Simulation summary

[HSE06 (partly with r²SCAN force constants) + T-matrix and Boltzmann transport] zinc blende SiC, substitutional Na on the C site, charge +3, Na relaxed off the site, no free-carrier scattering, 1e20 defects/cm³, 300 K, relaxation-time approximation (remark: the same calculation in r2SCAN missed its lab check on dopants that give free carriers; the defect's scattering is probably a little low; from a small supercell, whose images affect the defect strongly; rough, as an atom is too loosely held to be harmonic): phonon frequency at 50% thermal conductivity accumulation = 6.1 THz, phonon mean free path ℓ at which the normalised accumulated κ is 50% = 93 nm